First-principles data

1. Sr3Y(BO3)3 in R-3, no. 148, Ag interstitial: r2SCAN meta-GGA single-atom silver binding energy in the host -4.89 eV, partial atomic volume of a single added Ag atom 30.4 Å³, M_tot(host cell + one Ag atom) − M_tot(host cell) 1 Bohr magnetons
2. G-La2Si2O7, Ag interstitial: r2SCAN meta-GGA single-atom silver binding energy in the host -2.95 eV, partial atomic volume of a single added Ag atom 12.1 Å³, M_tot(host cell + one Ag atom) − M_tot(host cell) 1 Bohr magnetons
3. AgIn3P2Te2 in P-4m2, no. 115, Ag interstitial: r2SCAN+rVV10 (remark: may include the filling of a band) single-atom silver binding energy in the host -1.29 eV
4. tialite (Al2TiO5), Ag interstitial: r2SCAN meta-GGA single-atom silver binding energy in the host -3.48 eV, partial atomic volume of a single added Ag atom 8.6 Å³, M_tot(host cell + one Ag atom) − M_tot(host cell) 0.99 Bohr magnetons
5. YAl3N4 in Cm, no. 8, Ag interstitial: r2SCAN meta-GGA (remark: with the framework broken) single-atom silver binding energy in the host -3.85 eV
6. MgTa2N4 in Cmcm, no. 63, Ag interstitial: r2SCAN meta-GGA (remark: for that concentration alone, with the framework broken) single-atom silver binding energy in the host -3.89 eV
7. Hf2B3 in Cmcm, no. 63, Ag interstitial: r2SCAN meta-GGA (remark: with one B atom pushed out of its site, with the framework broken) single-atom silver binding energy in the host -6.02 eV